First-principles data

| compound | space group | functional | pressure derivative of the highest mode frequency [cm-1/GPa] | Grüneisen parameter γi of the highest-wavenumber mode | lowest mode Grüneisen constant from 50 cm-1 upwards | K0 [GPa] |
|---|---|---|---|---|---|---|
| PtSnS | Pca21 | r²SCAN | 3.4 | 1.30 | 0.7 | 126 |